First-principles data

| Compound | System | Functional | Remark | Result |
|---|---|---|---|---|
| Al$_{0.62}$B$_{0.2}$Si$_{0.11}$Ca$_{0.07}$O$_{1.52}$ glass | - | r²SCAN+rVV10 | a learned potential made the glass | mean Born charge of Al 2.75 e; mean Born charge of B 2.13 e; mean Born charge of Ca 2.42 e; mean Born charge of O -1.74 e; mean Born charge of Si 3.11 e |
| amorphous Ti61Hf39 oxide | - | r²SCAN+rVV10 | a learned potential made the glass; this method failed its lab check; its conductivities tend to be low | κ at 300 K in the Allen-Feldman model 0.967 W m⁻¹ K⁻¹; thermal diffusivity a (T = 300 K) 0.367 mm²/s |
| amorphous SnO2 | C on O's site, mean over sites | HSE | this method failed its lab check; a learned potential made the glass; only 2 of 6 sites gave a value | transition level (0/2−) above E$_{v}$ 3.51 eV; transition level (0/2−) below E$_{c}$ -1.27 eV |
| Ca$_{0.4}$Al$_{0.37}$Si$_{0.23}$O$_{1.42}$ glass | - | r²SCAN+rVV10 | a learned potential made the glass; this method failed its lab check; its conductivities tend to be low | κ at 300 K in the Allen-Feldman model 0.943 W m⁻¹ K⁻¹; thermal diffusivity a (T = 300 K) 0.432 mm²/s |